Computed values

orthorhombic Cu2PdSi [Amm2] by GGA-PBEsol (remark: doubtful) -> mean Fermi velocity 6.606 10⁵ m/s
rhombohedral HgPtSr2 [R3m] by r2SCAN+SOC (remark: doubtful) -> mean Fermi velocity 5.042 10⁵ m/s
tetragonal ZnPt2Sc [P4/mmm] by rMS-RPBEl (remark: doubtful) -> mean Fermi velocity 7.616 10⁵ m/s
tetragonal NiCo2Mo [P4/mmm] by HSE -> mean Fermi velocity 4.298 10⁵ m/s
L12 PtNi3 by GGA-PBEsol (remark: doubtful) -> mean Fermi velocity 2.359 10⁵ m/s
Sc2OsPd [P4/mmm] by OFR2 (remark: doubtful) -> mean Fermi velocity 5.054 10⁵ m/s
orthorhombic AlPbZnZr [Pmmm], biaxially strained by -0.8% in the (001) plane by GAM (remark: doubtful) -> mean Fermi velocity 5.857 10⁵ m/s
hexagonal RuGe [P6_3/mmc], starting prototype: NiAs by GGA-PBEsol (remark: doubtful) -> mean Fermi velocity 2.000 10⁵ m/s
orthorhombic Ni3Cr [Pmmm] by GGA-PBEsol -> mean Fermi velocity 2.432 10⁵ m/s, spin polarisation near the Fermi level 4.38 %, largest spin moment on one atom 0.184 μB
cubic SnCuIn2 [Fm-3m], 4 GPa by GGA-PBEsol (remark: doubtful) -> mean Fermi velocity 8.406 10⁵ m/s
tetragonal GaZnTi2 [P4/mmm], (001) biaxial strain, ε_∥ = +3.6%, ε_⊥ = 0 by AM05 (remark: doubtful) -> mean Fermi velocity 2.364 10⁵ m/s
tetragonal ZnY2Si [P4/mmm], lattice parameters set to La2ZnSi values by DFT-LDA -> mean Fermi velocity 3.540 10⁵ m/s
cubic AlAu2Mg [Fm-3m] by r²SCAN (remark: doubtful) -> mean Fermi velocity 14.05 10⁵ m/s
tetragonal ZnLa2Si [P4/mmm] by r²SCAN -> mean Fermi velocity 3.463 10⁵ m/s
γ-CuTi-type AgTi, uniaxially strained by +1.6% along [110], zero transverse strain by GGA-PBEsol (remark: doubtful) -> mean Fermi velocity 3.772 10⁵ m/s
orthorhombic AlInPSb [Pmmm], lattice parameters set to InGaPSb values by HSE (remark: doubtful) -> mean Fermi velocity 10.91 10⁵ m/s
L12 TiCo3 [Pm-3m] by GGA-PBEsol -> mean Fermi velocity 2.409 10⁵ m/s, largest spin moment on one atom 1.109 μB
α-tantalum hemicarbide by MS2 (remark: doubtful) -> mean Fermi velocity 4.295 10⁵ m/s
tetragonal Ga2AgPd [P4/mmm] by r2SCAN+SOC (remark: doubtful) -> mean Fermi velocity 9.163 10⁵ m/s
NpH2 [Fm-3m] by GGA-PBEsol (remark: not the ground state) -> mean Fermi velocity 1.367 10⁵ m/s, spin polarisation near the Fermi level 74.79 %, largest spin moment on one atom 2.903 μB
RuIr3 [Pm-3m] by vdW-DF (remark: doubtful) -> mean Fermi velocity 6.105 10⁵ m/s
AuAg [P4/nmm] by r²SCAN (remark: doubtful) -> mean Fermi velocity 10.50 10⁵ m/s
TiNi2Pt [P4/mmm], -1.5% biaxial strain in the (001) plane by N12 -> mean Fermi velocity 2.394 10⁵ m/s, energy relative to the unstrained cell 6.258 meV/atom, mean in-plane stress, positive in tension -5.319 GPa
AlB2-type BaGa2 [P6/mmm] by SOGGA11 (remark: doubtful) -> mean Fermi velocity 4.214 10⁵ m/s